Computed values

When La6AgSe5 (No. 12) is calculated with r2SCAN+rVV10, the nearest neighbours (La–Se) is 3.01 Å and the nearest neighbours (Ag–La) is 3.10 Å.

When Ag2Au9Ga4 (No. 164) is calculated with DFT (r2SCAN), the unscreened plasma energy of free electrons is 6.77 eV, the least unscreened plasma energy over polarisations is 4.89 eV, the plasmonic quality −ε1/ε2 at 633 nm is 1.7, the sunlight absorbed by an opaque piece is 21 %, the daylight through a 10 nm film is 35 % and the width of hyperbolic range is 0.00 eV.

When Mg3AgZn (No. 59) is calculated with DFT (r2SCAN), the nearest neighbours (Ag–Zn) is 2.56 Å, the nearest neighbours (Mg–Zn) is 2.69 Å and the nearest neighbours (Mg–Ag) is 2.70 Å.

We ran DFT (r2SCAN) on La3Ir7Zn2 (R-3m) and found that its reflectance (450 nm) is 57 %, its reflectance (550 nm) is 61 %, its reflectance (633 nm) is 65 % and its reflectance (650 nm) is 66 %.

When Ca2Pt3Ge4 (No. 64) is calculated with DFT (r2SCAN), the mean Bader charge (Ca) is 1.37 e, the mean Bader charge (Pt) is -0.99 e and the mean Bader charge (Ge) is 0.05 e.

We ran r2SCAN+rVV10 on Na3Y2TiTe6 (No. 12) and found that its energy of formation is -1.4 eV/atom.

When ordered Sr0.5Ca0.5Se (No. 123) is calculated with r2SCAN+rVV10 shifted to the HSE06 gap, the onset of direct absorption at 1 per μm is 3.64 eV, the calculated onset above band gap is 0.62 eV, the onset of direct absorption at 10 per μm is 3.89 eV, the direct absorption at 589 nm is 0.00 per μm and the efficiency of an ideal solar cell 0.5 μm thick by direct absorption is 0.8 %.

We ran DFT (r2SCAN) on SrRh2Sn2 (No. 139) and found that its colour CIELAB (L*) is 73, its colour CIELAB (a*) is 3, its colour CIELAB (b*) is 0.00 and its colour CIELAB (C*) is 3.

We ran r2SCAN+rVV10 on La4Bi2AsSe (No. 10) and found that its elastic constant (C46) is 19.7 GPa.

When Mg3Ga4Ge2 (No. 189) is calculated with DFT (r2SCAN), the electrons per atom (filled shells, Ge 4p) is 3.5 and the band centre from the Fermi level (filled shells, Ge 4p) is -3.37 eV.

When Ag3Au3Zn2 (Cmcm) is calculated with DFT (r2SCAN), the mean interband ε2 from 800 to 2500 nm is 48.

We ran DFT (r2SCAN) on Ca2NiRhSi2 (No. 115) and found that its density is 4.34 g/cm³.